Calculated properties

PBEsol gives the (110) surface of chalcopyrite zinc tin phosphide (4.0 Å thick layer) a specific surface energy of 0.67 J/m2.
PBEsol predicts that the (100) surface of Li3Cl2I (I4/mmm) (7.8 Å film) has a theoretical bandgap energy of 3.28 eV.
PET-MAD-S 1.6+D3(BJ) (machine-learned potential) gives YSc5N6 (P2/m) an arithmetic mean of the Voigt and Reuss shear moduli of 161.0 GPa, an E$_{VRH}$ of 376.4 GPa, a VRH Poisson's ratio of 0.169, an aggregate compressional wave velocity V$_P$ of 9.263 km/s, a transverse sound velocity v$_t$ of the polycrystalline aggregate of 5.846 km/s and a Debye temperature from elastic constants of 844.0 K.
LDA gives the (100) surface of α-cristobalite-like carbon dioxide (9.9 Å thick layer) a mean nearest-neighbor separation of 1.317 angstrom, a film thickness (nucleus to nucleus) of 9.042 angstrom and a closest atom–atom distance of 1.188 angstrom.
r2SCAN gives the (100) surface of ZrTiO4 (Pmma) (3.9 Å film) an IP of 7.40 eV.
WC predicts that HfZr$_4$CN$_4$ (R3m, no. 160) (remark: doubtful: it includes the strain energy of another functional's geometry) has a formation energy of -1.77 eV per atom.
PET-MAD-S 1.6 (machine-learned potential) predicts that Ga2SbP (P-4m2) has a largest normal-mode wavenumber at the simulation cell's Brillouin-zone center of 325.6 cm^-1 and an energy of mixing ΔE$_{mix}$ (reference states: GaSb and GaP, both in space group F-43m) of 78.22 meV per atom.
PBE+D3(BJ) gives neutral Al$_\text{P}$ in Al$_2$PAs (R-3m, no. 166) (52-atom supercell, elemental reference states) (remark: doubtful: it includes the strain energy of another functional's geometry) a defect formation energy of 1.91 eV.